{"compound": "CoSi₂", "space_group": "Fm-3m, no. 225", "system": "freestanding (111) thin film (t = 0.61 nm), 6 atomic planes, both surfaces ending in Si 0.77 Å above the adjacent Co plane as cut, ordered N overlayer adsorbed on the upper surface at a coverage of 8.2 atoms nm⁻²", "method": "r²SCAN", "remark": "not checked against measurements; the adsorbed layer is unstable against desorbing as molecules", "adsorption energy per N atom relative to ½ N₂ (negative = bound, no ZPE) [eV]": 1.35}
{"compound": "RuAl", "space_group": "Pm-3m", "system": "free-standing 0.78 nm thick (111) film, 9 atomic layers, both faces Al-terminated, with 6.5 N atoms/nm² adsorbed in an ordered layer on the top face", "method": "PBEsol on rescaled r2SCAN geometries", "remark": "not checked against measurements", "adsorption energy per N atom relative to ½ N₂ (negative = bound, no ZPE) [eV]": -0.14}